Simulation summary

Compound; Space group; System; Functional; Remark; Result
TiPt2Al intermetallic; Fm-3m; -; PBEsol+DMFT; -; "largest paramagnetic-state d-shell local moment at long times 0.170 Bohr magnetons; largest instantaneous d-shell magnetic moment 1.542 Bohr magnetons; quasiparticle mass renormalization 1.114"
calcium cobalt nickel germanide CaCoNiGe2; I-4m2; under biaxial strain of -3% in the (001) plane, other dimensions fixed; PBEsol+DMFT; -; "largest paramagnetic-state d-shell local moment at long times 0.270 Bohr magnetons; largest instantaneous d-shell magnetic moment 1.397 Bohr magnetons; quasiparticle mass renormalization 1.344"
sodium praseodymium ruthenium hydride NaPrRuH6; P42/mmc; -; PBEsol+DMFT; -; "largest paramagnetic-state d-shell local moment at long times 0.000 Bohr magnetons; largest instantaneous d-shell magnetic moment 1.278 Bohr magnetons"
chromium selenide Cr3Se4; R-3; -; PBEsol+DMFT; -; "largest paramagnetic-state d-shell local moment at long times 0.404 Bohr magnetons; largest instantaneous d-shell magnetic moment 1.992 Bohr magnetons; quasiparticle mass renormalization 1.395"
aluminum ruthenium nickel carbide AlRuNi2C; P4/mmm; -; PBEsol+DMFT; -; "largest paramagnetic-state d-shell local moment at long times 0.110 Bohr magnetons; largest instantaneous d-shell magnetic moment 1.487 Bohr magnetons; quasiparticle mass renormalization 1.212"
PdAu4Ag3 intermetallic; I4/mmm; -; PBEsol+DMFT; -; "largest paramagnetic-state d-shell local moment at long times 0.011 Bohr magnetons; largest instantaneous d-shell magnetic moment 0.585 Bohr magnetons; quasiparticle mass renormalization 1.006"
Ru3Pt2Ni; P3m1; -; PBEsol+DMFT; -; "largest paramagnetic-state d-shell local moment at long times 0.231 Bohr magnetons; largest instantaneous d-shell magnetic moment 1.611 Bohr magnetons; quasiparticle mass renormalization 1.299"
molybdenum carbide Mo2C; P-31m; -; PBEsol+DMFT; -; "largest paramagnetic-state d-shell local moment at long times 0.063 Bohr magnetons; largest instantaneous d-shell magnetic moment 1.747 Bohr magnetons; quasiparticle mass renormalization 1.105"
paramelaconite (Cu4O3); -; +1.5% strain along [100], no Poisson relaxation; PBEsol+DMFT; -; "largest paramagnetic-state d-shell local moment at long times 0.848 Bohr magnetons; largest instantaneous d-shell magnetic moment 0.948 Bohr magnetons"
L12 PtFe3; Pm-3m; ε_[110] = +4.5%, uniaxial; PBEsol+DMFT; -; "largest paramagnetic-state d-shell local moment at long times 2.370 Bohr magnetons; largest instantaneous d-shell magnetic moment 2.681 Bohr magnetons"
NbCo6Ti5; Cmmm; -; PBEsol+DMFT; -; "largest paramagnetic-state d-shell local moment at long times 0.496 Bohr magnetons; largest instantaneous d-shell magnetic moment 1.763 Bohr magnetons; quasiparticle mass renormalization 1.661"
calcium nickel silver antimonide Ca2Ni4AgSb3; P-4m2; -; PBEsol+DMFT; -; "largest paramagnetic-state d-shell local moment at long times 0.104 Bohr magnetons; largest instantaneous d-shell magnetic moment 0.955 Bohr magnetons; quasiparticle mass renormalization 1.331"
1T-Nb2CS2; -; at p = 1 GPa; PBEsol+DMFT; -; "largest paramagnetic-state d-shell local moment at long times 0.065 Bohr magnetons; largest instantaneous d-shell magnetic moment 1.660 Bohr magnetons; quasiparticle mass renormalization 1.045"
Ni9ZnBi2 intermetallic; P4/mmm; -; PBEsol+DMFT; -; "largest paramagnetic-state d-shell local moment at long times 0.292 Bohr magnetons; largest instantaneous d-shell magnetic moment 1.008 Bohr magnetons; quasiparticle mass renormalization 1.858"
IrCo2Ni8; C2/m; -2% uniaxial strain along [010]; PBEsol+DMFT; -; "largest paramagnetic-state d-shell local moment at long times 1.183 Bohr magnetons; largest instantaneous d-shell magnetic moment 1.726 Bohr magnetons; quasiparticle mass renormalization 2.342"
TaCo5 intermetallic; P-62m; fixed TaCu5 cell; PBEsol+DMFT; -; "largest paramagnetic-state d-shell local moment at long times 0.584 Bohr magnetons; largest instantaneous d-shell magnetic moment 1.587 Bohr magnetons; quasiparticle mass renormalization 1.966"
ordered Ba0.5Ca0.5CoSi; P4mm; -; PBEsol+DMFT; -; "largest paramagnetic-state d-shell local moment at long times 0.079 Bohr magnetons; largest instantaneous d-shell magnetic moment 1.350 Bohr magnetons; quasiparticle mass renormalization 1.122"
iron gallium germanide Fe4Ga3Ge; R3; -; PBEsol+DMFT; -; "largest paramagnetic-state d-shell local moment at long times 0.990 Bohr magnetons; largest instantaneous d-shell magnetic moment 1.954 Bohr magnetons; quasiparticle mass renormalization 2.265"
TiCoPtAl; F-43m; +2.4% uniaxial strain along [001], other dimensions held; PBEsol+DMFT; -; "largest paramagnetic-state d-shell local moment at long times 1.196 Bohr magnetons; largest instantaneous d-shell magnetic moment 1.641 Bohr magnetons"
ordered Hf1.5Zr1.5Ru2Ir; P4/mmm; -; PBEsol+DMFT; -; "largest paramagnetic-state d-shell local moment at long times 0.085 Bohr magnetons; largest instantaneous d-shell magnetic moment 1.472 Bohr magnetons; quasiparticle mass renormalization 1.065"
TiMnCo6 intermetallic; P4/mmm; under biaxial strain of +1.5% in the (001) plane; PBEsol+DMFT; -; "largest paramagnetic-state d-shell local moment at long times 1.431 Bohr magnetons; largest instantaneous d-shell magnetic moment 2.473 Bohr magnetons; quasiparticle mass renormalization 1.951"
cesium manganese bromide CsMnBr3; P63/mmc; -; PBEsol+DMFT; not the ground state; "largest paramagnetic-state d-shell local moment at long times 4.846 Bohr magnetons; largest instantaneous d-shell magnetic moment 4.861 Bohr magnetons"
barium ruthenium lead sulfide Ba2RuPbS6; P4/mmm; at p = 2 GPa; PBEsol+DMFT; -; "largest paramagnetic-state d-shell local moment at long times 1.749 Bohr magnetons; largest instantaneous d-shell magnetic moment 2.193 Bohr magnetons"
D019 Co3W; -; under biaxial strain of +0.8% in the (10-10) plane; PBEsol+DMFT; -; "largest paramagnetic-state d-shell local moment at long times 0.229 Bohr magnetons; largest instantaneous d-shell magnetic moment 1.460 Bohr magnetons; quasiparticle mass renormalization 1.510"